| formula | symmetry | method | ΔHf [eV/atom] | experiment |
|---|---|---|---|---|
| NaOH·H2O | Pbca, #61 | r2SCAN+rVV10 | -1.30 | formation enthalpy = -732.7 kJ/mol for NaOH(H2O), or -1.266 eV/atom (298 K) |
| Nb6AgBi | Pm-3 | DFT (r2SCAN) | 0.13 | - |
| Ta4Mo2Re2O23 | R32, #155 | r2SCAN+rVV10 | -2.40 | - |
| NdAuS2 | R-3m | r2SCAN+rVV10 | -1.39 | - |
| MgRh2Ga | P63/mmc, #194 | DFT (r2SCAN) | -0.46 | - |
| Pb2O3 | P-31m, #162 | DFT (r2SCAN) | -1.06 | Pb2O3 (P21/c): formation enthalpy = -491.7 kJ/mol (298 K) |
| Ti22Ta2O49 | Pmm2, #25 | r2SCAN+U | -3.25 | - |
| Lu2Zr2O7 | C2/m, #12 | DFT (r2SCAN) | -3.68 | - |